Calculated properties

Crystal, Symmetry, Case, Theory, Remark, Result
Ba2CN2O, R-3m, -, WC, -, computed Eg (direct) 2.817 eV
Br4Li2Mg, Cmmm, +2.25% shear deformation between [100] and [001], PBE0, -, computed energy band gap 6.53 eV
Pd2SSe5Sn2, Cm, -, LDA, doubtful: it includes the strain energy of another functional's geometry, ΔE_mix vs. C2/m PdSnSe3 and C2/m PdSnS3 -1.419 meV atom⁻¹
GaIn4N5, I-4, -, r2SCAN+SOC, -, average volume per atom 14.6 Å^3/atom
CdSeTe4Zn4, R3m, (10-10)-plane biaxial strain: +1.2%, PET-MAD-S 1.6 (machine-learned potential), -, wavenumber of the lowest-lying optical phonon at the Brillouin zone centre (negative if imaginary) 27.56 1/cm
Ag3Ca2Sn, R-3m, -, PBEsol, without LO-TO splitting, ω_max(Γ) 195 1/cm
Co5Al4Pb, P4/mmm, -, PBEsol, -, crystal density 8.202 g/cc; average nearest-neighbour interatomic distance 2.490 angstrom; a 2.870 angstrom; c-axis lattice parameter 14.99 angstrom; average of the 8 shortest interatomic distances from the Pb site 2.788 angstrom
Al8AsP7, R3m, -, r2SCAN, -, ΔHf -0.73 eV atom⁻¹
Cd3SSe3Sn, R3m, -, PBEsol, -, DOS within ~0.2 eV of EF 0.132 states/eV per atom
SnSr4Te5, I4/mmm, -, DSH, -, computed Eg (direct) 1.377 eV
NbTiZn2, P4/mmm, -1% [100] uniaxial strain, r2SCAN, -, DOS within ~0.2 eV of EF 0.617 states/eV per atom; mean Fermi velocity ⟨vF⟩ 4.191 10⁵ m/s; E_strain 0.600 meV atom⁻¹; uniaxial stress (tension positive) -1.266 GPa
PdSbTa6, Pm-3, -, PBEsol, -, average volume per atom 17.5 Å^3/atom
SrNi2In3, P6/mmm, -, HSE06, doubtful: it includes the strain energy of another functional's geometry, ΔHf -0.27 eV atom⁻¹
CdCu2GeS2Se2, P1, -, PET-OMat-S (machine-learned potential), -, bulk modulus K 60 GPa
Al5As2P3, R3m, -, r2SCAN, -, electron effective mass 0.33 m0
AsBi2In5P2, R3m, -, MACE-MPA-0 (machine-learned potential), -, C44 12.23 GPa; Poisson's ratio from the Hill-averaged bulk and shear moduli 0.365; longitudinal wave velocity of the polycrystalline aggregate 3.323 km s⁻¹; shear sound speed (polycrystalline) 1.534 km s⁻¹; ΘD (elastic) 162.2 K